formula, symmetry, lab value, method, calculated minimum vertical band gap [eV]
21R-ZnS, R3m, "ZnS (sphalerite, F-43m): band gap = 3.7 eV (0 K)", PBE+D3(BJ), 2.413